Within HISS, the Y-Ir-Pd-Ga compound Y2Ir3PdGa4 in C222 is found to have an average DOS within approximately ±0.4 eV of the Fermi level of 0.405 states/eV per atom.